Computed values

With RPBE//r2SCAN+rVV10, we obtain for a rearranged form of bare monoclinic ZrO2(001), after replacing 5.6 O per nm² by S (periodic surface cell, 1.07 nm² in area) (remark: a rebuilt layer, which a real surface needn't reach) a modification-induced vacuum level shift, measured against the potential deep inside the slab of 0.91 eV.
With r2SCAN+rVV10, we obtain for the clean p(2×2)-reconstructed Ge(100) surface with asymmetric (buckled) dimers after uptake of 3.1 S atoms/nm² (periodic surface cell, 1.28 nm² in area) (remark: a rebuilt layer, which a real surface needn't reach; this method missed its lab check on level shifts) a modification-induced vacuum level shift, measured against the potential deep inside the slab of 0.89 eV.